Simulation summary

| Compound | System | Functional | Remark | Binding energy against the free atom (positive if bound) [eV] |
|---|---|---|---|---|
| isolated Sn atom adsorbed on the basal plane of single-layer 1T-SnS2 | unreacted with the surface | r2SCAN+rVV10 | this method missed its lab check | 2.32 |
| single Nb adatom on bare CoSi2(111), ending in a Si-Co-Si trilayer | unreacted with the surface | r2SCAN+rVV10 | this method missed its lab check | 7.54 |
| single Mo adatom on bare hexagonal La2O3(0001) | unreacted with the surface | PBEsol | the same calculation in r2SCAN+rVV10 missed its lab check | 1.14 |
| isolated Al atom adsorbed on the basal plane of single-layer 1T-HfS2 | unreacted with the surface | HSE06+D3(BJ)//r2SCAN+rVV10 | the same calculation in r2SCAN+rVV10 missed its lab check; the program warned about an electronic state | 2.40 |
| a single Mn adatom on Ru(0001), with a quarter layer of O in hcp hollows (2×2) | unreacted with the surface | RPBE | the same calculation in r2SCAN+rVV10 missed its lab check | 2.54 |
| a single Au adatom on α-cristobalite SiO2(101) with 2.4 OSiMe3 and 2.4 OH per nm² | unreacted with the surface | r2SCAN+rVV10 | this method missed its lab check; may include a change of the surface itself; an atom lies within the surface | 0.68 |
| single Zn adatom on the Ta(110) surface | unreacted with the surface | r2SCAN+rVV10 | this method missed its lab check | 1.97 |